DFT results

Compound  System  Theory  Remark  Result
clean Si(100)-p(2×2) with buckled dimers  surface Si atom (bonded to 3 Si, and to Si of the adsorbate; 0.3 Å below the adsorbate-free surface's top heavy atom) beside reacted SiMe2Cl2 (split into C2H6ClSi (on Si) and Cl (on Si)), coverage 0.85 per nm²  r2SCAN ΔSCF on r2SCAN+rVV10 geometries  its lab check passed, but had no case like this; other products may be lower  Si 2p3/2 BE (vs. E$_{vac}$ of the adsorbate-free surface, one-point calibration to experiment) 104.30 eV; Si 2p3/2 binding energy shift relative to the substrate peak 0.06 eV; ΔBE_initial(Si 2p3/2) vs. substrate peak -0.05 eV; final-state relaxation term in BE(Si 2p3/2) − BE(substrate Si 2p3/2) 0.11 eV
(101) face of alpha-cristobalite SiO$_2$ with 2.4 O-bound trimethylsilyl groups and 2.4 OH groups per square nanometre  surface Si atom (bonded to O and 2 C, and to O of the adsorbate; 1.2 Å below the adsorbate-free surface's top heavy atom) beside reacted tBuCOOH (turned into C6H13O2 (with CH3 from the slab, on Si)), coverage 0.61 per nm²  HSE06 ΔSCF on r2SCAN+rVV10 geometries  its lab check passed, but had no case like this; one of several forms of this termination; other products may be lower  Si 2p3/2 BE (vs. E$_{vac}$ of the adsorbate-free surface, one-point calibration to experiment) 106.55 eV; Si 2p3/2 binding energy shift relative to the substrate peak -1.32 eV